Computed values

Q: What does r2SCAN+rVV10 give for TiB$_2$(0001) deposited on AlN(10-10), coincidence cell 3 (remark: this method failed a lab check: work of separation)?
A: The work of separation is 3.12 J/m².